B on Ge's site with added H near the interface of GeO2 on Ge(001), 3.6 Å into the Ge from interface 1 by TASK (remark: one site in one model; shallow levels aren't counted) -> q(EF = E_VBM), Ge 0.00 e, thermodynamically stable charge state for EF at the Ge CBM -2 e